Simulation summary

At the vdW-DF level, Nb2CN (#123) (remark: doubtful: it includes the strain energy of another functional's geometry) shows an energy relative to the R-3m order of 44.14 meV/atom.